At the rev-vdW-DF2 level, NH3 adsorbed on Ru(0001) precovered with 6.9 CH3 per nm² (1.02 nm² cell) shows a minimum bond length from adsorbed-species nitrogen to surface ruthenium of 2.22 angstrom and a d(N–H) in the adsorbate of 1.02 angstrom.